Calculated properties

Within vdW-DF-cx, TiCl4 (P2/c) is found to have an energy of formation of -1.90 eV/atom. Within PBE+D3(BJ), a nanosheet of monoclinic Bi₂Sb₄Te₉ (C2/m) (1L nanosheet) is found to have an energy of formation of -0.07 eV/atom. A sheet of BiSb5Se9 was studied in PET-OMAD-S (machine-learned potential), where its energy of formation equals -0.26 eV/atom. Within PET-OMAD-S (machine-learned potential), monoclinic AuZnP₃ (C2/m) is found to have an energy of formation of -0.05 eV/atom. A nanosheet of 2H-MoTe₂ (P6₃/mmc) (1L nanosheet) was studied in rev-vdW-DF2, where its energy of formation equals -0.17 eV/atom. Within DFT-PBEsol, orthorhombic SnSi₂Ge₃ (Imm2) (remark: doubtful: it includes the strain energy of another functional's geometry) is found to have an energy of formation of 0.05 eV/atom. Within optB86b-vdW, 1T-TiSe2 (P-3m1) (remark: doubtful: it includes the strain energy of another functional's geometry) is found to have an energy of formation of -1.15 eV/atom. Within DFT-PBE, monoclinic Sb₄As₂PNF₂ (Cm) is found to have an energy of formation of -0.36 eV/atom.